a free-standing (100) film of 8 cation layers cut from tetragonal (P42/nmc) Hf0.5Zr0.5O2 (indexed on a 3.6 × 3.6 × 5.2 Å cell, Hf and Zr in alternate planes, with 4 H2O taken up on each face per 37 Å² cell) was studied in r2SCAN on r2SCAN+rVV10 geometries (remark: not checked against measurements; some molecules are loosely bound and turn easily; sensitive to the arrangement of H), where its abs. face-to-face vacuum-level offset equals 0.00 eV.
a freestanding HfO2 membrane with (111) faces and 5 cation layers, derived from the monoclinic P21/c polymorph (each surface carrying 1 added HCl per 49 Å²) was studied in PBEsol on r2SCAN+rVV10 geometries (remark: not checked against measurements; sensitive to the arrangement of H), where its abs. face-to-face vacuum-level offset equals 0.00 eV.
Within PBEsol on r2SCAN+rVV10 geometries, a t-ZrO2 (100) slab in vacuum (P42/nmc, 8 cation layers) (top and bottom surfaces each with 1 O swapped for as many NH per 37 Å², Miller indices of the 3.6 × 3.6 × 5.2 Å cell) (remark: not checked against measurements; it may have no barrier to the lower form; sensitive to the arrangement of H; only metastable) is found to have an abs. face-to-face vacuum-level offset of 0.00 eV.